## tetragonal BaWO<sub>4</sub> (001) covered by tetragonal SnO (001)
r2SCAN+rVV10 results
interface separation energy: 0.41 J/m^2
minimum atom–atom distance between film and substrate: 3.18 angstrom
interface dipole potential: 0.12 eV

## monoclinic Ga<sub>2</sub>O<sub>3</sub> (100) covered by chalcopyrite AgAlTe<sub>2</sub> (103)
r2SCAN+rVV10 results
interface separation energy: 0.39 J/m^2
minimum atom–atom distance between film and substrate: 1.83 angstrom
interface dipole potential: 0.66 eV

## amorphous Zr<sub>0.6</sub>Al<sub>0.4</sub>O<sub>1.8</sub>/4H-SiC heterojunction
r²SCAN results
remark: a learned potential made the glass
dielectric film density: 4.509 g/cm^3
optical permittivity of the dielectric: 3.832

## post-perovskite CaPtO<sub>3</sub> (110) covered by cubic PbS (110)
r2SCAN+rVV10 results
interface separation energy: 1.69 J/m^2
minimum atom–atom distance between film and substrate: 1.66 angstrom
interface dipole potential: -1.55 eV

## cubic InP (111)B covered by hexagonal WS<sub>2</sub> (0001)
r2SCAN+rVV10 results
interface separation energy: 0.33 J/m^2
minimum atom–atom distance between film and substrate: 3.02 angstrom
interface dipole potential: -0.33 eV

## orthorhombic SrZnO<sub>2</sub> (001)/orthorhombic SrGa<sub>2</sub>Te<sub>4</sub> (010) heterostructure
r2SCAN+rVV10 with HSE06 band edges results
VBO (film relative to the substrate): -1.75 eV
CBO (film relative to the substrate): 1.26 eV

## amorphous CaTiO3 on GaN
r²SCAN results
remark: a learned potential made the glass
dielectric film density: 3.185 g/cm^3
optical permittivity of the dielectric: 3.722

## Rh (001) bonded to ZnO (11−20)
r2SCAN+rVV10 with HSE06 band edges results
Φ<sub>Bn</sub>: 0.43 eV

## Fd-3m TiW(111) [bcc (111)] on Pnma HfSi(001)
r2SCAN+rVV10 results
interface separation energy: 3.63 J/m^2
minimum atom–atom distance between film and substrate: 2.52 angstrom
contact potential: -0.52 eV

## β-Zr<sub>2</sub>N<sub>2</sub>S (0001) covered by cubic Ge (111)
r2SCAN+rVV10 results
interface separation energy: 0.98 J/m^2
minimum atom–atom distance between film and substrate: 2.00 angstrom
interface dipole potential: 0.14 eV

## amorphous B<sub>0.8</sub>Ca<sub>0.2</sub>O<sub>1.4</sub>/4H-SiC heterojunction
r2SCAN with hybrid band edges results
remark: a learned potential made the glass
VBO (hole barrier): 2.661 eV

## tetragonal GeO<sub>2</sub> (100) covered by tetragonal AgInSe<sub>2</sub> (110)
r2SCAN+rVV10 results
interface separation energy: 0.52 J/m^2
minimum atom–atom distance between film and substrate: 2.20 angstrom
interface dipole potential: -0.77 eV